Compound; Space group; System; expt.; Method; Remark; Result
LaYO₃ (lanthanum yttrium oxide); #187; biaxially strained by +1.6% in the (0001) plane, cell otherwise fixed; -; HSE06; -; "⟨dNN⟩ 2.351 angstrom; d_min(Y–first shell) 2.327 angstrom; longest Y bond length in the first coordination shell 2.327 angstrom"
Cu₃Ni₂PtRh₂; #8; -; -; r2SCAN; -; V/N 12.5 Å³/atom
CaSnBi2O8; Imm2; -; -; HSE06; -; computed VBM–CBM gap 0.41 eV
BiLi₇O₆; #146; constrained to the Li₇NbO₆ lattice; -; PBEsol; -; electron effective mass 0.84 m₀
Cu₂Fe₃Ho; #191; -; -; PBEsol; -; "spin polarization P close to the Fermi level -70.20 %; maximum spin magnetic moment on a single atom 3.608 Bohr magnetons"
Ag₃GaSr₄; #25; -; -; PET-MAD-S 1.6 (machine-learned potential); -; incompressibility 32 GPa
C₃H₃IN₂O₃; #11; external pressure of 3 GPa; -; MACE-MPA-0+D3(BJ) (machine-learned potential); without LO-TO splitting; ω_max(Γ) 3076 cm⁻¹
GePt₇; #225; -; -; SCAN; -; computed VBM–CBM gap 0.00 eV
Ba₃Fe₂GeO₉; #164; constrained to the Ba₃Fe₂SnO₉ lattice; -; r2SCAN; -; net magnetization 0.55 Bohr magnetons per atom
pyrite-type SnO2; Pa-3; -; SnO2 (P42/mnm): electron mass 0.3 m_e (density-of-states); revTPSS; -; electron effective mass 0.14 m₀
Co₂Fe₄Ti₇; #12; external pressure of 6 GPa; -; r2SCAN; doubtful; computed VBM–CBM gap 0.00 eV
Ba₂HfO₈Pb₄; #139; external pressure of 9 GPa; -; r2SCAN; -; V/N 17.4 Å³/atom